First-principles data

With DFT (PBEsol), we obtain for CaMg₂NZn (space group P4/mmm) a v_t (polycrystal) of 3.691 km s⁻¹ and a Θ_D (elastic) of 467.0 K. With DFT (r2SCAN), we obtain for Hg₄Mg₂S₅Se (space group P1) a v_t (polycrystal) of 1.641 km s⁻¹ and a Θ_D (elastic) of 187.4 K. With PET-OMat-S (machine-learned potential), we obtain for Ca₆S₃SeTe₂ (space group C2) a v_t (polycrystal) of 2.979 km s⁻¹ and a Θ_D (elastic) of 327.5 K. With PET-OMAD-S (machine-learned potential), we obtain for Ba₃Sn₂Sr₃Te₈ (space group Pm) a v_t (polycrystal) of 1.772 km s⁻¹ and a Θ_D (elastic) of 175.3 K. Calculations on AsIn₄Na₄P₃ (space group P1) with SevenNet-l3i5 (machine-learned potential) yield a v_t (polycrystal) of 1.758 km s⁻¹ and a Θ_D (elastic) of 196.1 K. Calculations on Al₆GeRh₆Si₂ (space group R-3) with PET-MAD-S 1.6 (machine-learned potential) yield a v_t (polycrystal) of 3.284 km s⁻¹ and a Θ_D (elastic) of 444.2 K. Calculations on C₃Co₈N (space group C2/m) with PET-OMat-S (machine-learned potential) yield a v_t (polycrystal) of 3.557 km s⁻¹ and a Θ_D (elastic) of 567.1 K. With PET-OMat-S (machine-learned potential), we obtain for As₈CrReRh₆ (space group Cm) a v_t (polycrystal) of 2.473 km s⁻¹ and a Θ_D (elastic) of 328.0 K. Calculations on Al₅Co₂Rh₂Ru (space group P2/m) with PET-OMat-S (machine-learned potential) yield a v_t (polycrystal) of 3.894 km s⁻¹ and a Θ_D (elastic) of 550.5 K. Calculations on Li₂Pb₂S₃ (space group C2/m) with DFT (PBEsol) yield a v_t (polycrystal) of 1.820 km s⁻¹ and a Θ_D (elastic) of 213.8 K. With PET-OMat-S (machine-learned potential), we obtain for Sr4Ag2Cu2BiAs3 (space group Imm2) a v_t (polycrystal) of 2.101 km s⁻¹ and a Θ_D (elastic) of 235.5 K. Calculations on Ta3V3Si2 (space group R32) with DFT (r2SCAN) yield a v_t (polycrystal) of 2.532 km s⁻¹ and a Θ_D (elastic) of 345.6 K. Calculations on CoMn₂Ni₉Pd₃ (space group Cm) with PET-OMat-S (machine-learned potential) yield a v_t (polycrystal) of 2.801 km s⁻¹ and a Θ_D (elastic) of 405.8 K. Calculations on Ni₂TaV₅ (space group P-4m2) with PET-OMat-S (machine-learned potential) yield a v_t (polycrystal) of 3.268 km s⁻¹ and a Θ_D (elastic) of 457.4 K. Calculations on Al₄Co₇RuTa₄ (space group P-43m) with PET-OMat-S (machine-learned potential) yield a v_t (polycrystal) of 2.800 km s⁻¹ and a Θ_D (elastic) of 393.4 K. Calculations on MoPd3Se8 (space group R-3) with SevenNet-l3i5 (machine-learned potential) yield a v_t (polycrystal) of 1.468 km s⁻¹ and a Θ_D (elastic) of 181.7 K. With PET-OMAD-S (machine-learned potential), we obtain for CGeSn₂ (space group C2/m) a v_t (polycrystal) of 2.252 km s⁻¹ and a Θ_D (elastic) of 269.6 K. Calculations on BeCuAgCl4 (space group I-4) with PET-OMAD-S (machine-learned potential) yield a v_t (polycrystal) of 1.433 km s⁻¹ and a Θ_D (elastic) of 171.8 K. Calculations on Al₂GaInS₆ (space group R3) with PET-OMat-S (machine-learned potential) yield a v_t (polycrystal) of 3.116 km s⁻¹ and a Θ_D (elastic) of 388.6 K. With PET-OMAD-S (machine-learned potential), we obtain for CHfN₃Ta₄ (space group Cm) a v_t (polycrystal) of 2.978 km s⁻¹ and a Θ_D (elastic) of 436.4 K. Calculations on C₆CaMg₃ (space group Pm) with PET-MAD-S 1.6 (machine-learned potential) yield a v_t (polycrystal) of 4.072 km s⁻¹ and a Θ_D (elastic) of 567.7 K. Calculations on Al₂Fe₉Ga (space group P-3m1) with SevenNet-l3i5 (machine-learned potential) yield a v_t (polycrystal) of 2.956 km s⁻¹ and a Θ_D (elastic) of 430.5 K. Calculations on Al₂As₃In₃NSb (space group Cm) with PET-OMAD-S (machine-learned potential) yield a v_t (polycrystal) of 2.265 km s⁻¹ and a Θ_D (elastic) of 262.3 K. With DFT (r2SCAN), we obtain for Al₃InP₂Sb₂ (space group Cm) a v_t (polycrystal) of 3.013 km s⁻¹ and a Θ_D (elastic) of 336.5 K. With SevenNet-l3i5 (machine-learned potential), we obtain for La4B2O4N (space group Cm) a v_t (polycrystal) of 2.603 km s⁻¹ and a Θ_D (elastic) of 355.5 K. With DFT (PBEsol), we obtain for ClCsHORb (space group Cm) a v_t (polycrystal) of 1.380 km s⁻¹ and a Θ_D (elastic) of 155.5 K. Calculations on C₄Nb₃ScY (space group Cm) with PET-OMAD-S (machine-learned potential) yield a v_t (polycrystal) of 4.159 km s⁻¹ and a Θ_D (elastic) of 579.6 K. With DFT (PBEsol), we obtain for HgNaSe (space group C2/m) (remark: doubtful: it relaxed to a cell whose proportions differ from the given one's by over 8%) a v_t (polycrystal) of 0.889 km s⁻¹ and a Θ_D (elastic) of 98.64 K. With DFT (r2SCAN), we obtain for Al₂Ga₂Mn₃O₁₂Y (space group C2/m) (remark: not the ground state) a v_t (polycrystal) of 4.779 km s⁻¹ and a Θ_D (elastic) of 745.2 K. With DFT (r2SCAN), we obtain for FeNi5 (space group P4/mmm) a v_t (polycrystal) of 3.342 km s⁻¹ and a Θ_D (elastic) of 503.6 K. With DFT (PBEsol), we obtain for Cd₃SeTe₄Zn₂ (space group Imm2) a v_t (polycrystal) of 1.732 km s⁻¹ and a Θ_D (elastic) of 185.6 K. With DFT (PBEsol), we obtain for Al₃As₂InSb₂ (space group R3m) a v_t (polycrystal) of 2.596 km s⁻¹ and a Θ_D (elastic) of 285.9 K.